DFT results

crystal; symmetry; system; theory; remark; result
trigonal LuSc2S3; #164; -; PET-OMat-S (machine-learned potential); -; lowest zone-center optical phonon frequency (negative if imaginary) 105.6 cm-1
hcp Au; #194; -1% uniaxial strain along [11-20]; HSE12s; doubtful: the k-mesh, or the interpolation on it, may be too coarse; lowest zone-center optical phonon frequency (negative if imaginary) 46.11 cm-1
Ti3Mo2Si2C7; R3m; -0.75% biaxial strain in the (0001) plane; GGA-PBEsol; -; lowest zone-center optical phonon frequency (negative if imaginary) 30.66 cm-1
tetragonal W2RhAl; #139; -; HSE; -; lowest zone-center optical phonon frequency (negative if imaginary) 131.3 cm-1
tetragonal Ni3Sn; #139; -; PET-MAD-S 1.6 (machine-learned potential); -; lowest zone-center optical phonon frequency (negative if imaginary) 151.2 cm-1
monoclinic ordered Ca2SiSe3.5S0.5; #6; -0.8% biaxial strain in the (100) plane; r²SCAN; -; "lowest zone-center optical phonon frequency (negative if imaginary) 35.78 cm-1; orientationally averaged electronic relative permittivity ε_r,∞ 5.407; n_∞ (orientational average) 2.325"
cubic Cs2NaInH6; #225; -; r²SCAN+D3(BJ); -; "lowest zone-center optical phonon frequency (negative if imaginary) 77.29 cm-1; orientationally averaged electronic relative permittivity ε_r,∞ 3.658; n_∞ (orientational average) 1.913; optical anisotropy Δn (n_e − n_o) 0.000"
KRhSe2; R-3m; -; PET-OMat-S (machine-learned potential); -; "lowest zone-center optical phonon frequency (negative if imaginary) 94.85 cm-1; isotropic average of the lattice thermal conductivity tensor at 300 K 4.199 W/m-K; κ_L perpendicular to c at 300 K 5.511 W/m-K; c-axis phonon thermal conductivity κ_ph at T = 300 K 1.573 W/m-K; isotropic average of the lattice thermal conductivity tensor at 300 K in the absence of isotopic disorder 4.264 W/m-K"